Calculated properties

Formula & Symmetry & Method & Remark & Mixing enthalpy with respect to R3m CdHgSSe and R3m CdHgTeSe [meV atom⁻¹] \\
\hline
rhombohedral ordered Cd$_{0.5}$Hg$_{0.5}$Te$_{0.125}$S$_{0.375}$Se$_{0.5}$ & R3m & DFT-HSE06 & doubtful: it includes the strain energy of another functional's geometry & 7.696 \\